AlIr (R-3m) by DFT-r2SCAN => density 12.94 g/cm³, mean distance to the nearest neighbour 2.601 Å, lattice constant a 2.834 Å, lattice constant c 12.13 Å, mean distance from the Ir site to its 12 nearest neighbours 2.718 Å [experiment: AlIr (Pm-3m): density = 13.709 g/cm³ (X-ray)]
As1 Ga2 N1 (P3m1) by DFT-PBEsol => density 5.709 g/cm³, mean distance to the nearest neighbour 2.114 Å, lattice constant a 3.588 Å, lattice constant c 11.91 Å, mean distance from the N site to its 4 nearest neighbours 2.084 Å
CoPtB (cobalt platinum boride) (Fmmm) by DFT-PBEsol => density 13.96 g/cm³, mean distance to the nearest neighbour 2.243 Å, lattice constant a 4.675 Å, lattice constant b 7.248 Å, lattice constant c 7.437 Å, mean distance from the Pt site to its 15 nearest neighbours 2.624 Å
SiC (P63/mmc) by DFT-PBEsol => density 3.995 g/cm³, mean distance to the nearest neighbour 2.028 Å, lattice constant a 2.852 Å, lattice constant c 4.733 Å, shortest distance from Si to another atom 2.028 Å [experiment: SiC (6H, P63mc): density = 3.21 g/cm³]